DFT results

1. amorphous In-Ga-Zn oxide (In:Ga:Zn = 3:1:1), In atom (bonded to 6 O; 2.88 Å from the defect) at an O vacancy holding two H (charge 0; as two H on metals; the missing O was bonded to 4 In; nearest metals In at 2.1 Å, In at 2.2 Å, In at 2.4 Å, In at 2.6 Å and In at 3.8 Å): HSE06 on r²SCAN geometries (remark: such values missed their lab check, which had only other elements; a learned potential made the glass; the structure isn't a minimum in HSE06) quadrupole coupling C_Q of ¹¹⁵In 239 MHz
2. amorphous In-Zn-O with In:Zn = 5:1, In atom (bonded to 5 O; 3.69 Å from the defect) at interstitial H (charge -1; as H on metal; nearest metals In at 1.8 Å, In at 1.9 Å, In at 3.0 Å, In at 3.5 Å and Zn at 3.6 Å): r2SCAN meta-GGA (remark: such values missed their lab check, which had only other elements; a learned potential made the glass; usually not the lowest form at this charge) quadrupole coupling C_Q of ¹¹⁵In 217 MHz, field-gradient asymmetry η 0.82
3. amorphous In-Ga-Zn-O (In:Ga:Zn = 10:1:1), In atom (bonded to 5 O; 3.79 Å from the defect) at an O vacancy with one H 2.1 Å away (charge -1; as H on metal; the missing O was bonded to 3 In and 1 Zn; the metals nearest to the vacant site are In at 1.6 Å, In at 1.8 Å, Zn at 2.4 Å, In at 2.8 Å and In at 3.5 Å): HSE06 on r²SCAN geometries (remark: such values missed their lab check, which had only other elements; a learned potential made the glass; it may ionize in a larger cell; metals trap two of the electrons, and in HSE06 such forms are almost never as stable as charge +1) quadrupole coupling C_Q of ¹¹⁵In -377 MHz
4. amorphous In-Ga oxide (In:Ga = 2:1), In atom (bonded to 6 O at 2.08 to 2.42 Å), defect-free, quenched sample 8: HSE06 on r²SCAN geometries (remark: such values missed their lab check, which had only other elements; a learned potential made the glass) quadrupole coupling C_Q of ¹¹⁵In 309 MHz
5. amorphous In-Ga-Zn oxide (In:Ga:Zn = 3:2:1), In atom (bonded to 6 O at 2.02 to 2.50 Å), defect-free, quenched sample 5: r2SCAN meta-GGA (remark: such values missed their lab check, which had only other elements; a learned potential made the glass) quadrupole coupling C_Q of ¹¹⁵In -286 MHz, field-gradient asymmetry η 0.70
6. amorphous In-Zn-O with In:Zn = 2:1, In atom (bonded to 4 O and 1 H; to 5 O without the defect; 1.85 Å from the defect) at interstitial H (charge -1; as H on metal; nearest metals Zn at 1.8 Å, In at 1.9 Å, Zn at 2.3 Å, Zn at 2.9 Å and In at 3.5 Å): r2SCAN meta-GGA (remark: such values missed their lab check, which had only other elements; a learned potential made the glass; usually not the lowest form at this charge) quadrupole coupling C_Q of ¹¹⁵In 263 MHz, field-gradient asymmetry η 0.55
7. amorphous In-Ga-Zn-O (In:Ga:Zn = 2:3:1), In atom (bonded to 5 O and 1 H; to 5 O without the defect; 1.96 Å from the defect) at interstitial H (charge -1; as H on metal; nearest metals In at 1.9 Å, In at 2.0 Å, Ga at 2.7 Å, In at 3.1 Å and Zn at 3.2 Å): LAK on r²SCAN geometries (remark: such values missed their lab check, which had only other elements; a learned potential made the glass; usually not the lowest form at this charge; includes a lasting rearrangement of the glass) quadrupole coupling C_Q of ¹¹⁵In 170 MHz
8. amorphous In-Ga-O with In:Ga = 3:1, In atom (bonded to 6 O; 2.97 Å from the defect) at interstitial H (charge -1; as H on metal; nearest metals In at 1.8 Å, In at 1.9 Å, In at 3.0 Å, In at 3.1 Å and In at 3.1 Å): r2SCAN meta-GGA (remark: such values missed their lab check, which had only other elements; a learned potential made the glass; usually not the lowest form at this charge) quadrupole coupling C_Q of ¹¹⁵In 208 MHz, field-gradient asymmetry η 0.83
9. am-In₂O₃, In atom (bonded to 5 O; 3.50 Å from the defect) at an O vacancy (charge +2; the missing O was bonded to 3 In; nearest metals In at 2.3 Å, In at 2.3 Å, In at 2.6 Å, In at 3.0 Å and In at 3.5 Å): r2SCAN meta-GGA (remark: such values missed their lab check, which had only other elements; a learned potential made the glass; includes a lasting rearrangement of the glass) quadrupole coupling C_Q of ¹¹⁵In 244 MHz, field-gradient asymmetry η 0.81
10. amorphous In-Ga-Zn-O (In:Ga:Zn = 4:1:1), In atom (bonded to 6 O at 2.14 to 2.25 Å), pristine structure from quench run 5: HSE06 on r²SCAN geometries (remark: such values missed their lab check, which had only other elements; a learned potential made the glass) quadrupole coupling C_Q of ¹¹⁵In 162 MHz